First-principles data

According to r²SCAN, Nb3W5 (Im-3m) has a near-Fermi-level density of states (DOS, window half-width ≈ 0.4 eV) of 0.510 states/eV per atom.
At the r²SCAN+SOC level, a neutral Zr vacancy (next to 3 N) in Zr4Sn2CN (P-3m1) (32-atom cell) shows a near-Fermi-level density of states (DOS, window half-width ≈ 0.4 eV) of 0.391 states/eV per atom.
According to PBEsol, Sc4Mn4Pb3Si (I4mm) has a near-Fermi-level density of states (DOS, window half-width ≈ 0.4 eV) of 0.831 states/eV per atom, a spin polarization near the Fermi level of -13.51 %, a Voigt–Reuss–Hill shear modulus of 42.74 GPa, a polycrystalline Young's modulus (Hill) of 111.2 GPa, a highest Γ-point phonon frequency of the simulation cell of 307.4 cm⁻¹ and a highest spin moment of any atom of 2.371 μ_B.
According to HISS, Si substituting for Al in NiZnAl4 (Fddd) (1 in 16) has a near-Fermi-level density of states (DOS, window half-width ≈ 0.4 eV) of 0.225 states/eV per atom.
According to LDA, a neutral antimony-site vacancy in Ti2SbS (R3m) (calculated in a cell of 52 atoms) has a near-Fermi-level density of states (DOS, window half-width ≈ 0.4 eV) of 0.725 states/eV per atom.
According to PBEsol, ScCoP (Pnma) has a near-Fermi-level density of states (DOS, window half-width ≈ 0.4 eV) of 0.685 states/eV per atom.
According to PBEsol, Ta2TiSi2C5 (P3m1) has a near-Fermi-level density of states (DOS, window half-width ≈ 0.4 eV) of 0.342 states/eV per atom.
According to LDA, a neutral Zn vacancy (next to 2 Au, 8 Ni and 2 Zn) in Ni6AuZn5 (P2/m) (24-atom cell) has a near-Fermi-level density of states (DOS, window half-width ≈ 0.4 eV) of 0.626 states/eV per atom.
At the r²SCAN level, a platinum substitutional on palladium in B2 PdCu (substituted fraction x = 1/16) shows a near-Fermi-level density of states (DOS, window half-width ≈ 0.4 eV) of 1.034 states/eV per atom.
At the r²SCAN level, a copper substitutional on chromium in NbCrN (P4/nmm) (substituted fraction x = 1/8) shows a near-Fermi-level density of states (DOS, window half-width ≈ 0.4 eV) of 0.427 states/eV per atom.
According to r²SCAN+SOC, a mercury substitutional on silver in Ca2Mg3Ag (P63/mmc) (substituted fraction x = 1/6) has a near-Fermi-level density of states (DOS, window half-width ≈ 0.4 eV) of 0.575 states/eV per atom.
According to PBEsol, Cr2CO (Cmcm) (remark: doubtful: the cells may be in different spin or electronic states, so their differences needn't come from the stated change) has a near-Fermi-level density of states (DOS, window half-width ≈ 0.4 eV) of 1.067 states/eV per atom, a spin polarization near the Fermi level of 52.21 % and a highest spin moment of any atom of 1.117 μ_B.
According to HSE06, Ta3Nb4CN6 (I4mm) has a near-Fermi-level density of states (DOS, window half-width ≈ 0.4 eV) of 0.341 states/eV per atom.
At the PBEsol level, HfW2RuO8 (Cmm2) shows a near-Fermi-level density of states (DOS, window half-width ≈ 0.4 eV) of 0.326 states/eV per atom.
At the MGGAC level, Ru substituting for Fe in Mo2FeB2 (P4/mbm) (1 in 6) shows a near-Fermi-level density of states (DOS, window half-width ≈ 0.4 eV) of 0.465 states/eV per atom, a spin polarization near the Fermi level of 4.49 %, a total magnetic moment per cell of 12.9 μ_B and a highest spin moment of any atom of 2.369 μ_B.
At the LDA level, a zinc substitutional on gallium in La2Ga2Sn (P4/mbm) (substituted fraction x = 1/12) shows a near-Fermi-level density of states (DOS, window half-width ≈ 0.4 eV) of 0.626 states/eV per atom.
According to TASK, VCuGa2 (P4/mmm) has a near-Fermi-level density of states (DOS, window half-width ≈ 0.4 eV) of 0.297 states/eV per atom.
At the optB88-vdW level, Ta4SnC2As (P-6m2) shows a near-Fermi-level density of states (DOS, window half-width ≈ 0.4 eV) of 0.392 states/eV per atom.
At the r²SCAN+SOC level, NbV5Mo2 (I4/mmm) shows a near-Fermi-level density of states (DOS, window half-width ≈ 0.4 eV) of 1.297 states/eV per atom.
According to HSE06, a neutral Ge vacancy (next to 1 C) in Ge3SiC (C2/m) (30-atom cell) has a near-Fermi-level density of states (DOS, window half-width ≈ 0.4 eV) of 0.139 states/eV per atom.
At the rev-vdW-DF2 level, a tantalum substitutional on zirconium (next to 8 In and 4 Zr) in Zr4AuIn3 (P4/mmm) (substituted fraction x = 1/16) shows a near-Fermi-level density of states (DOS, window half-width ≈ 0.4 eV) of 0.670 states/eV per atom.
According to r²SCAN+SOC, a neutral Pt-on-Ru antisite in RuRhPt6 (P4/mmm) (32-atom cell) has a near-Fermi-level density of states (DOS, window half-width ≈ 0.4 eV) of 1.363 states/eV per atom.
According to HSE06, a neutral lithium-site vacancy in Li3BaTa4O12 (Im-3) (calculated in a cell of 40 atoms) (remark: doubtful: the average over energy may be far from the value at the Fermi level itself, and can even change the other way) has a near-Fermi-level density of states (DOS, window half-width ≈ 0.4 eV) of 0.097 states/eV per atom.
At the HSE06 level, neutral scandium on the silver site in Sc2Pd2Ag (P4/mbm) (calculated in a cell of 30 atoms) shows a near-Fermi-level density of states (DOS, window half-width ≈ 0.4 eV) of 0.577 states/eV per atom.